Calculated properties

Compound  Symmetry  Theory  Bulk modulus B [GPa]
V₂Mn₃CoSi₂  No. 160  PET-OMat-S (machine-learned potential)  228
AgAu₃Al₄S₂Te₆  No. 1  PET-OMAD-S+D3(BJ) (machine-learned potential)  41
Mg2Pd3Zn4  C2/m  DFT (PBEsol)  115
ScInLa2Se6  Pm  MACE-MPA-0 (machine-learned potential)  37
Pb₄MgSeS₄  No. 87  PET-MAD-S 1.6 (machine-learned potential)  48
ScMo2Al3In  Fmm2  MACE-MPA-0 (machine-learned potential)  123
Co₆AlAgCu₆  No. 6  MACE-MPA-0 (machine-learned potential)  145
CaPd₁₂Sn₃  No. 123  MACE-MPA-0 (machine-learned potential)  130